Relaxed structures from a DFT study of these cases:
- HfI4 adsorbed on wurtzite CoO(0001) with 5.7 bridging OH per nm² (a model of cobalt's native oxide)
- the reaction HfI4 → HfI3* + I* on wurtzite CoO(0001) with 5.7 bridging OH per nm² (a model of cobalt's native oxide)
- the reaction O-H* + HfI4 → O-HfI3* + HI on wurtzite CoO(0001) with 5.7 bridging OH per nm² (a model of cobalt's native oxide)

They can include metastable forms and reference structures, such as a clean host or a free molecule. Learned potentials proposed many of the starting structures, and made any amorphous part.

A slab (Co48H16HfI4O56), relaxed in r2SCAN+rVV10 with the first 40 atoms held:
125
Lattice="12.7368 0 0 -6.3684 11.0304 0 0 0 27.5" pbc="T T F"
H 1.754 0.906 6.001
H 8.122 0.905 6.001
H 0.161 3.662 6
H 6.529 3.664 6.001
H -1.429 6.42 6.001
H 4.937 6.42 6.001
H -3.023 9.176 6.001
H 3.343 9.178 6.001
O 1.616 0.842 6.953
O 7.983 0.842 6.953
O 4.662 0.851 7.036
O 11.029 0.853 7.035
O 0.023 3.598 6.952
O 3.07 3.609 7.035
O 6.391 3.6 6.953
O 9.437 3.61 7.036
O -1.568 6.356 6.953
O 1.477 6.366 7.036
O 4.799 6.357 6.953
O 7.845 6.368 7.035
O -3.161 9.113 6.953
O -0.115 9.124 7.035
O 3.206 9.114 6.953
O 6.253 9.126 7.036
Co -0.131 1.685 7.573
Co 6.238 1.686 7.574
Co -1.722 4.443 7.574
Co 4.645 4.444 7.574
Co -3.314 7.199 7.574
Co 3.053 7.201 7.574
Co -4.906 9.958 7.574
Co 1.46 9.959 7.574
Co 3.228 1.888 7.74
Co 9.595 1.89 7.74
Co 1.635 4.645 7.739
Co 8.002 4.647 7.74
Co 0.044 7.403 7.741
Co 6.411 7.405 7.74
Co -1.55 10.16 7.74
Co 4.818 10.162 7.739
O -0.05 1.798 9.526
O 6.314 1.843 9.51
O -1.633 4.56 9.527
O 4.724 4.597 9.516
O -3.236 7.357 9.528
O 3.14 7.361 9.508
O -4.809 10.112 9.535
O 1.537 10.107 9.514
O 3.188 1.863 9.716
O 9.544 1.864 9.689
O 1.564 4.619 9.7
O 7.984 4.613 9.705
O -0.009 7.368 9.688
O 6.402 7.363 9.693
O -1.564 10.108 9.695
O 4.796 10.113 9.68
Co 7.908 0.921 10.15
Co 6.331 3.684 10.145
Co -1.642 6.411 10.137
Co 4.742 6.45 10.127
Co 3.142 9.207 10.142
Co 1.542 0.913 10.194
Co -0.054 3.63 10.174
Co -3.211 9.194 10.182
Co 4.792 0.918 10.353
Co 11.113 0.92 10.364
Co 3.171 3.726 10.354
Co 9.556 3.688 10.421
Co 7.971 6.448 10.412
Co 1.592 6.481 10.35
Co 0.019 9.199 10.399
Co 6.371 9.204 10.378
O 4.731 6.402 12.043
O 7.864 0.838 12.061
O 0.021 3.48 12.118
O 6.288 3.605 12.063
O -1.634 6.3 12.057
O -3.159 9.18 12.124
O 3.151 9.16 12.054
O 1.583 0.897 12.161
O 4.769 0.855 12.327
O 11.045 0.883 12.305
O 1.593 6.526 12.323
O 6.337 9.182 12.337
O 9.551 3.659 12.394
O 3.113 3.794 12.36
O 7.96 6.433 12.389
O 0.038 9.124 12.364
Co 3.17 1.869 12.729
Co -3.12 7.336 12.742
Co -4.765 10.072 12.748
Co -0.039 1.702 12.841
Co 6.393 1.838 12.821
Co -1.512 4.521 12.767
Co 4.822 4.641 12.762
Co 1.43 4.656 12.818
Co 3.249 7.402 12.772
Co 1.635 10.106 12.802
Co 9.374 1.757 13.049
Co -0.14 7.267 13.043
Co 6.237 7.303 13.044
Co 7.819 4.529 13.055
Co -1.597 10.02 13.067
Co 4.636 10.055 13.088
O 7.767 2.672 14.109
O -0.093 5.333 14.055
O 6.171 5.415 14.095
O -1.79 8.07 14.114
O 4.61 8.175 14.111
O 2.967 10.917 14.113
O -3.933 10.285 14.571
O 3.049 2.083 14.695
H -3.526 9.431 14.785
H 3.216 2.975 15.023
H -0.098 5.186 15.005
H 6.075 5.359 15.049
H 7.626 2.562 15.054
H -1.746 7.992 15.073
H 4.527 8.14 15.068
H 2.866 10.902 15.068
I -0.157 1.245 15.472
I -0.806 10.994 15.669
Hf 2.698 0.627 16.074
I -4.145 9.611 17.905
I 3.052 2.634 17.982

A slab (Co48H16HfI4O56), relaxed in r2SCAN+rVV10 with the first 40 atoms held:
125
Lattice="12.7368 0 0 -6.3684 11.0304 0 0 0 27.5" pbc="T T F"
H 1.754 0.906 6.001
H 8.122 0.905 6.001
H 0.161 3.662 6
H 6.529 3.664 6.001
H -1.429 6.42 6.001
H 4.937 6.42 6.001
H -3.023 9.176 6.001
H 3.343 9.178 6.001
O 1.616 0.842 6.953
O 7.983 0.842 6.953
O 4.662 0.851 7.036
O 11.029 0.853 7.035
O 0.023 3.598 6.952
O 3.07 3.609 7.035
O 6.391 3.6 6.953
O 9.437 3.61 7.036
O -1.568 6.356 6.953
O 1.477 6.366 7.036
O 4.799 6.357 6.953
O 7.845 6.368 7.035
O -3.161 9.113 6.953
O -0.115 9.124 7.035
O 3.206 9.114 6.953
O 6.253 9.126 7.036
Co -0.131 1.685 7.573
Co 6.238 1.686 7.574
Co -1.722 4.443 7.574
Co 4.645 4.444 7.574
Co -3.314 7.199 7.574
Co 3.053 7.201 7.574
Co -4.906 9.958 7.574
Co 1.46 9.959 7.574
Co 3.228 1.888 7.74
Co 9.595 1.89 7.74
Co 1.635 4.645 7.739
Co 8.002 4.647 7.74
Co 0.044 7.403 7.741
Co 6.411 7.405 7.74
Co -1.55 10.16 7.74
Co 4.818 10.162 7.739
O 6.332 1.801 9.508
O 4.803 4.544 9.494
O -1.642 4.607 9.528
O 3.162 7.293 9.505
O -3.247 7.42 9.515
O 1.541 10.076 9.511
O -4.868 10.187 9.547
O -0.056 1.851 9.575
O 3.189 1.776 9.74
O 9.531 1.912 9.686
O 1.596 4.555 9.687
O 7.968 4.657 9.698
O 0.028 7.313 9.693
O 6.374 7.415 9.681
O -1.585 10.041 9.69
O 4.732 10.143 9.671
Co 4.775 6.392 10.116
Co 3.129 9.14 10.141
Co 7.934 0.891 10.162
Co 1.513 0.957 10.188
Co 6.381 3.629 10.195
Co -0.076 3.705 10.231
Co -1.67 6.458 10.152
Co -3.287 9.241 10.206
Co 4.832 0.85 10.335
Co 3.237 3.675 10.269
Co 11.081 0.947 10.351
Co 9.545 3.748 10.42
Co 1.627 6.407 10.353
Co 7.96 6.508 10.373
Co 0.025 9.156 10.371
Co 6.316 9.254 10.36
O 8.002 0.741 12.048
O 4.852 6.212 12.004
O 3.187 8.954 12.03
O 6.472 3.465 12.093
O -1.756 6.516 12.064
O -3.423 9.425 12.119
O 3.367 3.659 12.219
O -0.057 3.766 12.169
O 4.934 0.741 12.301
O 11.018 0.911 12.3
O 1.683 6.332 12.332
O 7.938 6.606 12.345
O 6.282 9.278 12.308
O 9.55 3.801 12.39
O 0.05 9.085 12.352
Co 3.469 1.848 12.84
Co 1.676 4.445 12.815
Co -0.029 7.191 12.832
Co 3.351 7.208 12.807
Co -3.201 7.588 12.816
Co 1.708 10.01 12.819
O 1.516 1.28 12.934
Co -0.311 2.028 12.926
Co 5.007 4.528 12.915
Co 7.873 4.687 12.857
Co 6.199 7.375 12.898
Co -1.653 9.931 12.937
Co 6.536 1.721 12.962
Co 9.411 1.871 12.995
Co -1.579 4.796 13.022
Co 4.567 10.055 13.009
Co -4.938 10.176 13.11
O 6.459 4.998 14.19
O 4.696 7.449 14.222
O -2.199 8.523 14.25
O 7.952 1.94 14.304
O -0.586 5.996 14.281
O 3.021 10.21 14.251
O -3.523 10.88 14.522
O 1.676 3.592 14.655
H -1.6 7.952 14.749
H 6.359 5.701 14.841
H -0.005 5.583 14.93
H 4.569 8.122 14.9
H 2.933 10.918 14.9
Hf 1.716 1.506 15.041
H 7.892 2.603 15
H -3.144 10.163 15.055
I 4.623 2.408 15.241
I -1.436 2.724 15.2
H 2.334 4.022 15.218
I 6.303 10.196 15.502
I 1.713 1.81 17.808

A slab (Co48H16HfI4O56), relaxed in r2SCAN+rVV10 with the first 40 atoms held:
125
Lattice="12.7368 0 0 -6.3684 11.0304 0 0 0 27.5" pbc="T T F"
H 1.754 0.906 6.001
H 8.122 0.905 6.001
H 0.161 3.662 6
H 6.529 3.664 6.001
H -1.429 6.42 6.001
H 4.937 6.42 6.001
H -3.023 9.176 6.001
H 3.343 9.178 6.001
O 1.616 0.842 6.953
O 7.983 0.842 6.953
O 4.662 0.851 7.036
O 11.029 0.853 7.035
O 0.023 3.598 6.952
O 3.07 3.609 7.035
O 6.391 3.6 6.953
O 9.437 3.61 7.036
O -1.568 6.356 6.953
O 1.477 6.366 7.036
O 4.799 6.357 6.953
O 7.845 6.368 7.035
O -3.161 9.113 6.953
O -0.115 9.124 7.035
O 3.206 9.114 6.953
O 6.253 9.126 7.036
Co -0.131 1.685 7.573
Co 6.238 1.686 7.574
Co -1.722 4.443 7.574
Co 4.645 4.444 7.574
Co -3.314 7.199 7.574
Co 3.053 7.201 7.574
Co -4.906 9.958 7.574
Co 1.46 9.959 7.574
Co 3.228 1.888 7.74
Co 9.595 1.89 7.74
Co 1.635 4.645 7.739
Co 8.002 4.647 7.74
Co 0.044 7.403 7.741
Co 6.411 7.405 7.74
Co -1.55 10.16 7.74
Co 4.818 10.162 7.739
O -0.042 1.84 9.536
O 6.324 1.856 9.521
O -1.647 4.594 9.524
O 4.732 4.591 9.509
O 3.141 7.341 9.521
O -3.254 7.381 9.523
O -4.858 10.117 9.526
O 1.554 10.122 9.505
O 3.202 1.819 9.71
O 9.576 1.874 9.693
O 1.582 4.625 9.685
O 7.964 4.606 9.707
O 0.004 7.346 9.687
O 6.366 7.342 9.691
O -1.587 10.08 9.7
O 4.779 10.141 9.681
Co 7.931 0.938 10.128
Co -1.659 6.444 10.138
Co 3.147 9.19 10.136
Co 1.533 0.91 10.192
Co -0.051 3.686 10.18
Co 6.312 3.698 10.206
Co 4.727 6.417 10.191
Co -3.271 9.211 10.174
Co 4.815 0.9 10.334
Co 3.178 3.705 10.31
Co 0.038 9.185 10.34
Co 11.141 0.938 10.393
Co 9.553 3.704 10.409
Co 1.598 6.461 10.39
Co 7.956 6.45 10.396
Co 6.333 9.185 10.36
O 7.937 0.872 12.043
O 3.159 9.153 12.046
O 6.231 3.633 12.127
O 0.01 3.684 12.114
O 4.701 6.318 12.107
O -1.711 6.439 12.061
O -3.327 9.283 12.131
O 1.596 0.886 12.158
O 4.879 0.789 12.343
O 3.121 3.684 12.268
O 0.097 9.141 12.31
O 6.279 9.132 12.304
O 11.127 0.908 12.355
O 9.546 3.685 12.383
O 7.962 6.448 12.358
O 1.567 6.502 12.356
Co 0.008 1.85 12.727
Co 3.236 1.805 12.667
Co 6.456 1.855 12.781
Co -1.572 4.65 12.751
Co -3.195 7.442 12.779
Co 3.232 7.385 12.781
Co -1.609 9.935 12.813
Co -4.905 10.11 12.845
Co 1.678 10.14 12.774
Co 7.81 4.547 13.037
Co 1.529 4.634 13.01
Co 4.721 4.59 12.994
Co -0.137 7.286 13.024
Co 6.214 7.258 13.05
Co 9.433 1.79 13.054
Co 4.644 10.038 13.092
O 7.79 2.649 14.108
O -0.246 5.424 14.097
O 6.29 5.448 14.143
O 4.568 8.168 14.113
O -1.782 8.28 14.064
O 3.001 10.948 14.105
O 3.362 1.545 14.635
O 0.611 2.477 14.553
H 0.103 3.283 14.743
H 4.233 1.271 14.946
H -1.922 8.363 15.012
H 7.677 2.632 15.062
H 6.17 5.415 15.096
H -0.304 5.53 15.052
H 4.479 8.082 15.067
H 2.919 10.91 15.061
I 2.989 4.786 15.483
I -5.392 10.277 15.488
Hf 1.947 1.982 16.017
I 3.872 1.268 17.915
I 0.093 2.909 17.88

A slab (Co48H16HfI4O56), relaxed in r2SCAN+rVV10 with the first 40 atoms held:
125
Lattice="12.7368 0 0 -6.3684 11.0304 0 0 0 27.5" pbc="T T F"
H 1.754 0.906 6.001
H 8.122 0.905 6.001
H 0.161 3.662 6
H 6.529 3.664 6.001
H -1.429 6.42 6.001
H 4.937 6.42 6.001
H -3.023 9.176 6.001
H 3.343 9.178 6.001
O 1.616 0.842 6.953
O 7.983 0.842 6.953
O 4.662 0.851 7.036
O 11.029 0.853 7.035
O 0.023 3.598 6.952
O 3.07 3.609 7.035
O 6.391 3.6 6.953
O 9.437 3.61 7.036
O -1.568 6.356 6.953
O 1.477 6.366 7.036
O 4.799 6.357 6.953
O 7.845 6.368 7.035
O -3.161 9.113 6.953
O -0.115 9.124 7.035
O 3.206 9.114 6.953
O 6.253 9.126 7.036
Co -0.131 1.685 7.573
Co 6.238 1.686 7.574
Co -1.722 4.443 7.574
Co 4.645 4.444 7.574
Co -3.314 7.199 7.574
Co 3.053 7.201 7.574
Co -4.906 9.958 7.574
Co 1.46 9.959 7.574
Co 3.228 1.888 7.74
Co 9.595 1.89 7.74
Co 1.635 4.645 7.739
Co 8.002 4.647 7.74
Co 0.044 7.403 7.741
Co 6.411 7.405 7.74
Co -1.55 10.16 7.74
Co 4.818 10.162 7.739
O -0.06 1.827 9.532
O 6.284 1.833 9.525
O -1.622 4.584 9.547
O 4.756 4.609 9.497
O -3.229 7.363 9.521
O 3.146 7.355 9.507
O -4.846 10.144 9.517
O 1.528 10.097 9.524
O 3.206 1.825 9.707
O 9.494 1.889 9.68
O 1.549 4.577 9.692
O 7.988 4.63 9.703
O 0.011 7.342 9.707
O 6.419 7.37 9.686
O -1.544 10.11 9.711
O 4.767 10.122 9.67
Co 6.346 3.684 10.141
Co 4.762 6.457 10.116
Co -3.24 9.218 10.098
Co 1.53 0.934 10.198
Co 7.884 0.915 10.155
Co -1.653 6.43 10.177
Co 3.137 9.197 10.159
Co 11.078 0.941 10.319
Co -0.066 3.636 10.258
Co 3.194 3.706 10.274
Co 1.624 6.426 10.335
Co 4.784 0.913 10.412
Co 9.557 3.71 10.423
Co 7.982 6.463 10.428
Co 0.028 9.176 10.407
Co 6.346 9.214 10.355
O 4.763 6.402 12.022
O -3.28 9.269 12.02
O 7.834 0.834 12.073
O 6.328 3.62 12.058
O -1.695 6.451 12.127
O 3.14 9.151 12.069
O 10.965 0.925 12.238
O 1.604 0.951 12.154
O -0.024 3.52 12.218
O 3.207 3.762 12.231
O 1.696 6.402 12.308
O 6.298 9.182 12.294
O 4.758 0.85 12.448
O 9.561 3.714 12.398
O 7.989 6.47 12.399
O 0.043 9.092 12.43
Co -4.85 10.128 12.745
Co -0.083 1.684 12.798
Co 3.157 1.909 12.822
Co 6.391 1.864 12.818
Co -1.53 4.622 12.81
Co 4.849 4.65 12.755
Co 3.285 7.387 12.784
Co -3.175 7.492 12.838
Co 1.659 10.116 12.819
Co -0.011 7.177 12.851
Co -1.661 9.964 12.887
Co 9.358 1.805 13.025
Co 1.54 4.532 12.978
Co 6.242 7.322 13.047
Co 7.829 4.571 13.061
Co 4.648 10.075 13.114
O 7.758 2.687 14.103
O 6.184 5.439 14.092
O -0.158 5.512 14.055
O 4.6 8.177 14.085
O 2.974 10.968 14.136
O -2.33 8.662 14.29
O 12.382 0.479 14.486
O -4.424 10.241 14.695
H -3.626 9.664 14.82
H 11.579 0.869 14.873
H -0.106 5.387 15.007
H 6.072 5.43 15.047
H -1.802 8.333 15.023
H 7.707 2.626 15.061
H 4.625 8.159 15.051
H 2.863 10.922 15.091
I 2.285 2.835 15.175
Hf 0.887 0.079 16.153
I 6.131 8.778 17.118
I -1.002 1.844 17.381
I 3.006 0.145 17.921

A slab (Co48H16HfI4O56), relaxed in r2SCAN+rVV10 with the first 40 atoms held:
125
Lattice="12.7368 0 0 -6.3684 11.0304 0 0 0 27.5" pbc="T T F"
H 1.754 0.906 6.001
H 8.122 0.905 6.001
H 0.161 3.662 6
H 6.529 3.664 6.001
H -1.429 6.42 6.001
H 4.937 6.42 6.001
H -3.023 9.176 6.001
H 3.343 9.178 6.001
O 1.616 0.842 6.953
O 7.983 0.842 6.953
O 4.662 0.851 7.036
O 11.029 0.853 7.035
O 0.023 3.598 6.952
O 3.07 3.609 7.035
O 6.391 3.6 6.953
O 9.437 3.61 7.036
O -1.568 6.356 6.953
O 1.477 6.366 7.036
O 4.799 6.357 6.953
O 7.845 6.368 7.035
O -3.161 9.113 6.953
O -0.115 9.124 7.035
O 3.206 9.114 6.953
O 6.253 9.126 7.036
Co -0.131 1.685 7.573
Co 6.238 1.686 7.574
Co -1.722 4.443 7.574
Co 4.645 4.444 7.574
Co -3.314 7.199 7.574
Co 3.053 7.201 7.574
Co -4.906 9.958 7.574
Co 1.46 9.959 7.574
Co 3.228 1.888 7.74
Co 9.595 1.89 7.74
Co 1.635 4.645 7.739
Co 8.002 4.647 7.74
Co 0.044 7.403 7.741
Co 6.411 7.405 7.74
Co -1.55 10.16 7.74
Co 4.818 10.162 7.739
O 6.322 1.778 9.513
O -0.102 1.925 9.532
O -1.638 4.611 9.542
O 4.746 4.564 9.507
O 3.212 7.321 9.497
O -3.234 7.379 9.534
O 1.561 10.032 9.513
O -4.838 10.162 9.516
O 3.222 1.771 9.689
O 9.511 1.882 9.678
O 1.622 4.548 9.703
O 7.925 4.676 9.686
O -0.003 7.305 9.704
O 6.37 7.427 9.705
O -1.551 10.049 9.701
O 4.78 10.194 9.695
Co 7.921 0.853 10.13
Co 1.493 0.981 10.126
Co 6.336 3.631 10.128
Co 3.184 9.16 10.138
Co -1.677 6.437 10.226
Co 4.782 6.391 10.188
Co -3.257 9.227 10.169
Co 3.231 3.621 10.325
Co -0.066 3.731 10.28
Co 9.509 3.733 10.327
Co 1.653 6.426 10.272
Co 4.809 0.857 10.378
Co 11.098 1.007 10.381
Co 7.951 6.513 10.4
Co 0.04 9.145 10.391
Co 6.361 9.277 10.386
O 7.989 0.663 12.021
O 1.396 1.107 12.046
O 6.4 3.431 12.02
O 3.27 8.995 12.035
O 4.868 6.199 12.088
O -3.356 9.303 12.094
O 0.026 3.909 12.244
O -1.724 6.432 12.182
O 1.765 6.433 12.236
O 3.332 3.493 12.303
O 9.452 3.761 12.277
O 4.825 0.735 12.371
O 11.023 1.078 12.369
O 7.934 6.563 12.395
O 0.106 9.051 12.393
O 6.328 9.366 12.373
Co 6.476 1.667 12.795
Co -0.111 2.045 12.81
Co 1.801 4.585 12.798
Co 7.785 4.633 12.845
Co 0.025 7.131 12.75
Co -4.808 10.353 12.843
Co 3.143 1.64 12.852
Co 4.966 4.438 12.921
Co 3.411 7.281 12.895
Co 6.236 7.443 12.867
Co -3.182 7.521 12.901
Co -1.617 9.878 12.903
Co 1.775 9.973 12.863
Co 4.61 10.199 12.887
Co 9.289 1.875 12.973
Co -1.682 4.642 12.995
O 7.75 1.902 14.245
O 4.832 7.666 14.227
O 3.162 10.312 14.241
O 2.412 0.451 14.281
O 6.416 4.703 14.259
O -0.243 5.726 14.319
O -2.235 8.602 14.272
O 0.623 2.548 14.629
H 4.724 8.399 14.843
H 1.253 1.829 14.86
H 7.577 2.632 14.852
H 6.343 5.409 14.91
H 3.036 11 14.904
H 2.959 0.034 14.956
H -0.708 6.312 14.953
H -1.768 8.314 15.066
I 2.991 5.035 15.277
I 10.258 3.552 15.469
Hf 0.303 4.207 15.764
I -0.423 6.511 17.396
I 0.857 2.797 18.043

A slab (Co48H16HfI4O56), relaxed in r2SCAN+rVV10 with the first 40 atoms held:
125
Lattice="12.7368 0 0 -6.3684 11.0304 0 0 0 27.5" pbc="T T F"
H 1.754 0.906 6.001
H 8.122 0.905 6.001
H 0.161 3.662 6
H 6.529 3.664 6.001
H -1.429 6.42 6.001
H 4.937 6.42 6.001
H -3.023 9.176 6.001
H 3.343 9.178 6.001
O 1.616 0.842 6.953
O 7.983 0.842 6.953
O 4.662 0.851 7.036
O 11.029 0.853 7.035
O 0.023 3.598 6.952
O 3.07 3.609 7.035
O 6.391 3.6 6.953
O 9.437 3.61 7.036
O -1.568 6.356 6.953
O 1.477 6.366 7.036
O 4.799 6.357 6.953
O 7.845 6.368 7.035
O -3.161 9.113 6.953
O -0.115 9.124 7.035
O 3.206 9.114 6.953
O 6.253 9.126 7.036
Co -0.131 1.685 7.573
Co 6.238 1.686 7.574
Co -1.722 4.443 7.574
Co 4.645 4.444 7.574
Co -3.314 7.199 7.574
Co 3.053 7.201 7.574
Co -4.906 9.958 7.574
Co 1.46 9.959 7.574
Co 3.228 1.888 7.74
Co 9.595 1.89 7.74
Co 1.635 4.645 7.739
Co 8.002 4.647 7.74
Co 0.044 7.403 7.741
Co 6.411 7.405 7.74
Co -1.55 10.16 7.74
Co 4.818 10.162 7.739
O -0.043 1.809 9.519
O 6.308 1.832 9.517
O -1.642 4.575 9.52
O 4.708 4.565 9.525
O -3.238 7.387 9.533
O 3.156 7.356 9.502
O -4.826 10.12 9.544
O 1.536 10.126 9.513
O 3.17 1.851 9.727
O 9.542 1.879 9.684
O 1.606 4.615 9.697
O 7.989 4.617 9.704
O 6.396 7.34 9.69
O -0.005 7.372 9.685
O -1.58 10.117 9.703
O 4.786 10.098 9.669
Co -0.044 3.658 10.128
Co 6.337 3.681 10.134
Co -1.646 6.425 10.135
Co 4.741 6.42 10.127
Co 3.131 9.201 10.129
Co 1.527 0.915 10.231
Co 7.916 0.935 10.171
Co -3.232 9.217 10.204
Co 11.112 0.917 10.32
Co 1.6 6.479 10.331
Co 4.779 0.928 10.368
Co 3.174 3.697 10.407
Co 9.561 3.696 10.438
Co 7.98 6.45 10.412
Co 0.018 9.207 10.379
Co 6.358 9.184 10.358
O -1.639 6.331 12.049
O 4.725 6.344 12.044
O 3.124 9.125 12.039
O 7.914 0.88 12.085
O 0.051 3.539 12.052
O 6.314 3.614 12.051
O 11.046 0.815 12.244
O 1.529 0.903 12.209
O -3.221 9.286 12.169
O 1.607 6.514 12.292
O 6.298 9.127 12.314
O 0.049 9.159 12.343
O 4.773 0.883 12.357
O 3.126 3.704 12.442
O 9.585 3.67 12.4
O 7.992 6.448 12.389
Co -3.107 7.4 12.731
Co -0.116 1.766 12.777
Co 6.423 1.863 12.811
Co -1.483 4.556 12.795
Co 1.454 4.65 12.826
Co 4.829 4.592 12.792
Co 3.254 7.372 12.758
Co -4.848 10.087 12.792
Co 1.651 10.129 12.786
Co 3.134 1.801 12.873
Co 7.867 4.53 13.041
Co -0.11 7.285 13.027
Co 6.234 7.258 13.015
Co -1.597 10.047 13.025
Co 4.622 10.018 13.033
Co 9.454 1.747 13.133
O -0.041 5.407 14.036
O -1.729 8.138 14.024
O 7.785 2.681 14.105
O 6.2 5.395 14.086
O 4.613 8.136 14.108
O 3.004 10.874 14.121
O -4.858 10.048 14.844
O 2.698 1.492 14.854
H 1.833 1.923 15.009
H -0.112 5.191 14.971
H 6.125 5.375 15.043
H -1.871 8.064 14.978
H 7.689 2.655 15.061
H 4.463 8.092 15.055
H 2.961 10.858 15.081
H -5.174 9.195 15.171
I -0.851 2.205 15.262
I 5.69 0.003 15.568
Hf -3.45 10.883 16.017
I -3.282 8.277 17.183
I 2.082 1.076 18.269

A slab (Co48H16O56), relaxed in r2SCAN+rVV10 with the first 40 atoms held:
120
Lattice="12.7368 0 0 -6.3684 11.0304 0 0 0 27.5" pbc="T T F"
H 1.754 0.906 6
H 8.122 0.905 6.001
H 0.161 3.662 6
H 6.529 3.664 6.001
H -1.429 6.42 6.001
H 4.937 6.42 6
H -3.023 9.176 6.001
H 3.343 9.177 6.001
O 1.616 0.841 6.953
O 7.983 0.842 6.953
O 4.662 0.851 7.036
O 11.029 0.853 7.035
O 0.023 3.599 6.952
O 3.07 3.609 7.035
O 6.391 3.6 6.953
O 9.437 3.61 7.036
O -1.568 6.356 6.953
O 1.477 6.366 7.035
O 4.799 6.357 6.953
O 7.845 6.368 7.035
O -3.161 9.113 6.953
O -0.115 9.124 7.035
O 3.206 9.114 6.953
O 6.253 9.125 7.036
Co -0.131 1.685 7.573
Co 6.237 1.686 7.574
Co -1.722 4.443 7.574
Co 4.645 4.444 7.574
Co -3.314 7.199 7.574
Co 3.053 7.201 7.574
Co -4.906 9.958 7.574
Co 1.461 9.959 7.574
Co 3.227 1.888 7.74
Co 9.595 1.89 7.74
Co 1.635 4.645 7.739
Co 8.002 4.647 7.74
Co 0.044 7.403 7.741
Co 6.411 7.405 7.739
Co -1.549 10.16 7.74
Co 4.818 10.162 7.739
O 6.315 1.81 9.524
O -0.087 1.894 9.517
O -1.646 4.615 9.526
O 4.725 4.567 9.522
O 3.163 7.34 9.505
O -3.245 7.388 9.518
O 1.537 10.112 9.523
O -4.866 10.183 9.523
O 3.202 1.794 9.721
O 9.526 1.891 9.678
O 1.627 4.564 9.695
O 7.961 4.64 9.689
O 0.003 7.336 9.701
O 6.388 7.384 9.697
O -1.56 10.089 9.702
O 4.785 10.094 9.674
Co 6.347 3.664 10.127
Co 4.761 6.423 10.134
Co -3.273 9.238 10.123
Co 3.138 9.189 10.126
Co 7.928 0.924 10.192
Co 1.484 0.979 10.206
Co -0.081 3.712 10.208
Co -1.675 6.444 10.19
Co 11.101 0.927 10.29
Co 1.62 6.44 10.31
Co 4.806 0.891 10.399
Co 3.216 3.635 10.358
Co 9.546 3.726 10.412
Co 7.972 6.473 10.407
Co 0.028 9.176 10.382
Co 6.375 9.222 10.405
O 6.335 3.588 12.044
O 3.113 9.075 12.041
O -3.358 9.321 12.041
O 7.979 0.876 12.11
O 1.344 1.132 12.146
O 4.749 6.334 12.053
O -1.748 6.449 12.112
O 11.04 0.772 12.21
O -0.018 3.786 12.171
O 9.536 3.752 12.333
O 1.666 6.372 12.304
O 4.855 0.802 12.409
O 3.288 3.512 12.429
O 7.962 6.472 12.375
O 0.084 9.081 12.384
O 6.37 9.197 12.374
Co 1.67 4.464 12.518
Co 6.466 1.837 12.797
Co -0.309 1.933 12.777
Co 4.886 4.582 12.798
Co 3.269 7.331 12.774
Co -3.21 7.522 12.815
Co 1.68 10.124 12.788
Co -4.847 10.304 12.82
Co 3.111 1.602 12.919
Co -0.068 7.167 12.86
Co -1.647 9.913 12.863
Co 7.864 4.557 13.002
Co 6.257 7.302 13.028
Co 4.622 10.005 12.996
Co -1.612 4.694 13.065
Co 9.511 1.813 13.181
O 7.784 2.696 14.115
O -1.548 2.751 14.142
O 6.211 5.41 14.102
O 4.607 8.132 14.097
O 3.047 10.873 14.147
O 2.521 0.255 14.233
O -2.242 8.578 14.219
O -0.555 5.919 14.32
H -1.648 8.08 14.792
H -3.252 10.764 14.783
H 0.124 5.556 14.896
H -1.405 2.628 15.084
H 7.674 2.693 15.069
H 6.136 5.352 15.057
H 4.509 8.114 15.052
H 2.944 10.733 15.091
